| crystal | space group | case | functional | remark | result |
|---|---|---|---|---|---|
| hexagonal La₂O₃ | - | N at the O position paired with Ge at the La position (N_{O}–Ge_{La}), +1 charge state, spin-1/2, at the O site with 4 La neighbors at an average distance of 2.39 Å, near-C1 symmetry | PBEsol on HSE06 geometries | this charge is never the stable one | N↑ − N↓ summed over all Ge atoms 0.00 electrons; N↑ − N↓ summed over all La atoms 0.02 electrons; N↑ − N↓ summed over all N atoms 0.71 electrons; N↑ − N↓ summed over all O atoms 0.27 electrons |
| Mo₂C | Pbcn | Ta at the Mo position (Ta_{Mo}) | RPBE on r2SCAN geometries | not checked against measurements | Ta impurity formation energy, referenced to bulk Ta and bulk Mo -0.76 eV |
| polar orthorhombic (Pca21) Hf₀.₅Zr₀.₅O₂ with Ti on 12.5% of the cation sites | - | biaxially strained (-2%) (001) film, single Hf₁₄Zr₁₄Ti₄O₆₄ SQS, coherent polarization reversal, O-crossing path through Pbcm (cation planes traversed) | PBEsol | the same calculation in r2SCAN+rVV10 missed its lab check; real films switch at far lower fields | Ec (intrinsic, max. path slope, forward) 13.7 MV/cm; Ec,int from the path's maximum slope, backward direction 13.7 MV/cm |
| Et2Zn on a clean Ru(101̄0) surface | - | non-dissociative adsorption, θ = 1.09 nm⁻² | r2SCAN+rVV10 | at best metastable, as a reacted form is lower in r2SCAN+rVV10 | shortest bond from adsorbate Zn to surface Ru 2.54 Å; shortest bond from adsorbate C to surface Ru 2.34 Å; largest change in d(Zn–C) from the free to the adsorbed molecule 0.178 Å; largest change in d(C–H) from the free to the adsorbed molecule 0.021 Å; largest change in d(C–C) from the free to the adsorbed molecule -0.010 Å |
| Sn on Ga's site with added H near the interface of amorphous Al2O3 on β-Ga2O3(-201) | - | β-Ga₂O₃, 2.3 Å from interface 1 | HSE06 | one site in one model; shallow levels aren't counted; its depth differs with its charge | stable charge across the gap of β-Ga2O3 2 e |
| wurtzite GaN | P6₃mc | N vacancy paired with Mn at the Ga position (V_{N}–Mn_{Ga}), charge -1, spin 2, about C1 symmetry, nucleus: N with 4 Ga at 1.94 to 1.95 Å, 4.31 Å from the atom with the most spin | r2SCAN on HSE06 geometries | may be spin-contaminated | ¹⁴N nuclear quadrupole coupling constant 0.25 MHz; site spin magnetisation (Voronoi-cell integration) -0.028 electrons |
| the aqueous cleavage of the Si-Sb bond of Si(OH)3-SbH2 (a cluster model of antimony-doped silicon) by F⁻ | - | 3 further explicit waters, etchant at 1 mol/L, associative path | PBE0-D3(BJ)/SMD//B3LYP-D4 | this method missed its lab check; the change with temperature is unreliable | common logarithm of the transition-state theory (TST) rate per bond per second in 1 molar etchant at 80 °C 4.5 |
| OH-covered monoclinic HfO₂(1̄11) (2.3 terminal OH nm⁻², 2.3 bridging OH nm⁻²) | - | band of the Hf-O stretch of OH bonded to two Hf (mixed with the antisymmetric Hf-O stretch of O bonded to three Hf and Mo; one mode per cell) at the reacting site after the step O-H* + MoF6 → O-MoF5* + HF, cell area 1.3 nm² | rev-vdW-DF2 | not checked against measurements; other bonds also changed, which the equation doesn't show; the product may have lower forms; less sure, as it couples to atoms that were held | infrared intensity I⊥ (per cell, field perpendicular to the surface plane) 0.0 km/mol |
| tetragonal SrTiO3 | I4/mcm | Re on Ti's site, charge 0, spin 3/2, about C4h symmetry, nucleus: O with 1 Ti at 1.93 Å, 1 Re at 1.99 Å and 4 Sr at 2.78 to 2.80 Å, 1.99 Å from the atom with the most spin, mean of 6 alike | r2SCAN on HSE06 geometries | some of the distortion may be the host's own; in a test radical the isotropic part was over 25% off the all-electron value | Fermi contact hyperfine coupling a_iso of ¹⁷O -2.55 MHz; electron–nuclear dipolar coupling constant T for ¹⁷O (A∥ = A_iso + 2T) 1.73 MHz |
| amorphous SiO₂ film on amorphous InGaZnO₄ | - | Zn atom (bonded to 3 O at 2.00 to 2.07 Å and 1 S at 2.56 Å; bonded to the added S; 2.7 Å into the amorphous InGaZnO4 from the interface) at an O vacancy with added S (charge 0; 1.5 Å into the amorphous InGaZnO4 from the interface) in a stack | PBEsol ΔSCF on HSE06 geometries | atoms' shifts narrowly missed their lab check; one small model of the interface | ΔEB(Zn 2p) referenced to the average line position inside the a-InGaZnO₄ layer without the defect 0.33 eV; Zn 2p ΔBE (initial-state part, ref. mean BE inside a-InGaZnO₄ without the defect) 0.41 eV; Zn 2p CLS, screening part (ref. mean line inside defect-free a-InGaZnO₄) -0.08 eV |
| single Al adatom at an A step (with a square microfacet) of Ir(111) | - | - | transition-state theory on RPBE with r2SCAN+rVV10's prefactor | the same calculation in r2SCAN+rVV10 missed its lab check on barriers | jump rate per path parallel to the step at its foot, 25 °C 0.34 s⁻¹; jump rate per path parallel to the step at its foot, 100 °C 170 s⁻¹; jump rate per path parallel to the step at its foot, 250 °C 190000 s⁻¹; jump rate per path parallel to the step at its foot, 400 °C 9.8e+06 s⁻¹ |
| the third intermediate in the aqueous cleavage of the Si-N bond of Si(NH2)F2-N(SiH3)2 (a cluster model of silicon nitride) by H3PO4 with H3O⁺ | - | 3 further explicit waters, etchant at 1 mol/L, its parts already together, associative path; at this point: adduct | B3LYP-D4/C-PCM | - | distance between the central Si and the leaving N 1.940 Å |
| RuTi | Pm3̄m | Cᵢ diffusion | r2SCAN+rVV10 + harmonic transition-state theory on rescaled r2SCAN geometries and vibrations | not checked against measurements | log₁₀ D (D in m²/s) at 100 °C -30.8; log₁₀ D (D in m²/s) at 400 °C -19.9; log₁₀ D (D in m²/s) at 800 °C -14.9; Arrhenius activation energy Ea of diffusion at 400 °C 1.81 eV; log10 of the diffusion pre-exponential factor D0 (m²/s) at 400 °C -6.4 |
| the gas-phase oxidative addition Mo(EtCp)2 + H2O → MoH(EtCp)2(OH) | - | - | transition-state theory with Eckart tunneling on ωB97M-V//ωB97X-D3(BJ) | this method missed its lab check on rates; needs a change of spin, so may be far slower; another path, which needs no crossing of spins, may set the rate; may be far slower at low pressure | log₁₀ k∞ at 100 °C (singlet PES, k∞ in cm³ molec⁻¹ s⁻¹) -23.0; log₁₀ k∞ at 200 °C (singlet PES, k∞ in cm³ molec⁻¹ s⁻¹) -21.3; log₁₀ k∞ at 300 °C (singlet PES, k∞ in cm³ molec⁻¹ s⁻¹) -20.1; log₁₀ k∞ at 400 °C (singlet PES, k∞ in cm³ molec⁻¹ s⁻¹) -19.2 |
| hydroxylated α-Al₂O₃(0001), with 5.1 terminal OH and 5.1 bridging OH per nm² | - | reaction O-H* + SiH2Cl2 → O-SiH2Cl* + HCl (first ligand exchange), 1.37 nm² supercell | r2SCAN+rVV10 | - | μ_after − μ_before for the surface in this step (per cell, outward component, without any gaseous product) 0.02 e Å |
| amorphous In-Ga-Zn oxide (In:Ga:Zn = 3:1:1) | - | Zn atom (neighbours O at 2.03, 2.06, 2.09, 2.12 and 2.22 Å; nearest metal In at 3.07 Å), defect-free, quenched sample 6 | r2SCAN ΔSCF | not checked against measurements; a learned potential made the glass | Zn 2p chemical shift in binding energy, referenced to the average of all Zn sites in the defect-free film 0.16 eV |
| diamond cubic Si | - | S at a substitutional site paired with In at a substitutional site (S_{Si}–In_{Si}), spin magnetic moments of 0 and 1 μB in charge states +1 and 0, respectively | r2SCAN | such values missed their lab check | emission FWHM at 0 K for electron capture in charge state +1 0.06 eV; luminescence band width at 0 K for capture of a hole by the defect with charge 0 0.07 eV |
| RhAl | Pm3̄m | Nb at the Rh position (Nb_{Rh}), chemical potentials bounded by the elemental phases or spontaneous vacancy formation, competing compounds not considered | r2SCAN | not checked against measurements | Nb impurity formation energy in the Rh-rich limit, referenced to bulk Nb 2.84 eV; Nb impurity formation energy in the Al-rich limit, referenced to bulk Nb 1.06 eV |
| baddeleyite (ZrO₂) | - | La at the Zr position (La_{Zr}), charge +2, spin 3/2, about C1 symmetry, nucleus: O with 3 Zr at 2.09 to 2.27 Å and 1 O at 2.31 Å, 8.04 Å from the atom with the most spin | HSE06 | a lower, rearranged state exists | Fermi contact hyperfine coupling a_iso of ¹⁷O -18.3 MHz; electron–nuclear dipolar coupling constant T for ¹⁷O (A∥ = A_iso + 2T) -22.4 MHz; CQ(¹⁷O) -7.01 MHz; η 0.22; site spin magnetisation (Voronoi-cell integration) 0.424 electrons; l = 0 projected spin population in the atom's PAW sphere 0.010 electrons |
| bare Ti(0001) surface | - | surface Ti atom (bonded to 9 Ti, and to O and Ru of the adsorbate; 0.2 Å below the adsorbate-free surface's top heavy atom; one of 2 alike) beside reacted RuO4 (split into ORu (on Ti) and 3 × O (on Ti)), 0.84 nm⁻² coverage | r2SCAN on r2SCAN+rVV10 geometries | other products may be lower | Bader charge on Ti in the ground state 0.52 e; Bader atomic charge q(Ti) in the core-hole final state, hole charge counted -0.29 e; initial-state ΔBE(Ti 2p3/2) range across like atoms (max − min) 0.08 eV |
| regular As-As bond + S, near the Al₂O₃/In₀.₅Ga₀.₅As(001) interface, As-terminated | - | at a depth of 1.2 Å in In₀.₅Ga₀.₅As, measured from interface 1 between its upper As-terminated (001) face and Al₂O₃ | HISS | one site in one model; the passivant doesn't stay bonded at the defect; includes a wider rearrangement of the stack; not checked against measurements | passivation reaction energy (negative if exothermic) exchanging atoms with orthorhombic S8 (Fermi level at mid-gap of In0.5Ga0.5As) -0.63 eV; passivation reaction energy (negative if exothermic) from H2S, releasing H2 (Fermi level at mid-gap of In0.5Ga0.5As) -0.13 eV |
| (101) surface of α-cristobalite SiO₂ with 4.9 chlorine atoms per square nanometer | - | etch step (*O)2SiCl2 + HF(g) → (*O)SiCl2F + *OH (HF breaking the Si-O back bond; once the site has reacted with 1 HCl), 1.63 nm² surface cell | rev-vdW-DF2//r2SCAN+rVV10 | not checked against measurements | binding energy of the reactant to the surface (negative if bound) -0.19 eV; reaction energy from separated reactants to product 0.28 eV; reaction energy E_rxn of product formation at the best site located, referenced to infinitely separated reactants -0.55 eV |
| ZrN | Fm3̄m | S bound to the N vacancy, relative to the defect-free crystal, S adjacent to 6 Zr, H₂S as S source and H₂ as by-product, pure N as reservoir for the removed N | RPBE on rescaled r2SCAN geometries | not checked against measurements | energy of solution ΔE_sol (ZPE not included) 2.49 eV; solution energy with zero-point vibrational energy (ZPVE) evaluated at the r2SCAN level 2.43 eV |
| InP (space group F-43m) doped with 6.1×10²⁰ cm⁻³ Hg occupying 3.12% of the In sublattice | - | neutral dopants in a periodic supercell, lattice constants fixed at the undoped r2SCAN+rVV10 values, without SOC | TASK on r2SCAN geometries | not checked against measurements | cell volume times rms matrix element of the dopant potential between valence states separated by 0.53 Å⁻¹ and lying 0.23 eV from the band edge 88 eV Å³ |
| MoSi₂ | P6₂22 | C40 crystal, stretched in the [0001] direction, cell otherwise free to relax | r2SCAN | treated as a metal, though r2SCAN gives it a small gap; past the first instability in r2SCAN | interatomic distance for the most elongated Si–Si neighbor pair under 30% tensile strain 3.121 Å; interatomic distance for the most elongated Si–Si neighbor pair under 32.5% tensile strain 3.171 Å |
| gas-phase dissociation Zr(OMe)4(NCMe)⁺ → Zr(OMe)3(NCMe)⁺ + OCH3 | - | NCMe: acetonitrile | ωB97M-V//ωB97X-D3(BJ) | not checked against measurements | dissociation energy D_0 0.90 eV |
| O vacancy plus F close to the interface between monoclinic-phase HfO₂(001) and amorphous SiO₂ | - | 0.6 Å deep in a-SiO₂, measured from interface 1 | HSE06 | one site in one model; a metastable level; this method missed its lab check | trap energy above the monoclinic HfO₂ valence band, +1/0 transition 5.38 eV |
| the reaction AlH(CH3)2* → Al(CH3)2* + H* on Al-terminated RuAl(100) precovered with 1.9 PF3 per nm² | - | 1.07 nm² cell | harmonic transition-state theory on RPBE//rev-vdW-DF2 | - | log10 of the reverse rate constant in s⁻¹ at 300 °C, per site at unit coverages 9.8; log10 of the reactive uptake coefficient at 300 °C, excluding site blocking by the layer -1.6 |
| acid dissociation [Hg(C₂HO₄)(H₂O)₅]⁺ ⇌ [Hg(C₂O₄)(H₂O)₃] + 2 H₂O + H⁺ in water | - | ligand, in any protonation state: oxalate | PBE0-D3(BJ)/SMD//B3LYP-D4 with no outer waters and a literature proton hydration energy | the same calculation in ωB97M-V/SMD missed its lab check; the method's mean absolute error on like measurements is 4.1 log units | pK_a at 25 °C -0.3 |
| protonolysis reaction Rh(CH₂CHCH₂)(CO)₂(g) + CH₃CH₂OH(g) → Rh(CH₃CH₂O)(CO)₂(g) + CH₃CHCH₂(g) | - | - | transition-state theory with Eckart tunneling on PW6B95-D3(BJ)//ωB97X-D3(BJ) | the same calculation in ωB97M-V missed its lab check on rates | log10 of the high-pressure-limit rate constant (cm³ molecule⁻¹ s⁻¹) at 100 °C -23.9; log10 of the high-pressure-limit rate constant (cm³ molecule⁻¹ s⁻¹) at 200 °C -22.1; log10 of the high-pressure-limit rate constant (cm³ molecule⁻¹ s⁻¹) at 300 °C -20.9; log10 of the high-pressure-limit rate constant (cm³ molecule⁻¹ s⁻¹) at 400 °C -20.0 |
| In-Ga-Zn oxide (amorphous, 1:1:2 metal atomic ratio) | - | Zn atom (with a share of the trapped electrons; neighbours O at 1.91, 1.95 and 2.02 Å; nearest metal In at 2.60 Å; 2.06 Å from the defect) at an O vacancy with one H 3.1 Å away (charge -1; as H on metal; the missing O was bonded to 2 Ga and 1 Zn; the metals nearest to the vacant site are In at 1.8 Å, Zn at 2.1 Å, Ga at 2.7 Å, In at 3.0 Å and Ga at 3.1 Å) | HSE06 on r2SCAN geometries | such values missed their lab check; a learned potential made the glass; it may ionize in a larger cell; metals trap two of the electrons, and in HSE06 such forms are almost never as stable as charge +1 | ⁶⁷Zn quadrupole coupling constant (C_Q) 23.6 MHz; quadrupole asymmetry parameter η 0.38 |
| AlN | P6₃mc | calcium on the aluminum sublattice at a threading screw dislocation with b = [0001], b = [0001], line direction [0001], lowest-energy core found, one defect every 10.0 Å along the line | r2SCAN | this method missed its lab check in Si | binding energy to the dislocation in charge state -1 (positive = attractive) 4.21 eV; binding energy to the dislocation in charge state 0 (positive = attractive) 5.23 eV |